Compound & Space group & Functional & Average distance from Nb to its 4 nearest neighbors [Å] & Average distance from Ta to its 4 nearest neighbors [Å] \\
\hline
monoclinic Rb6TaNbSe6Te2 & #8 & HSE06 & 2.455 & 2.455 \\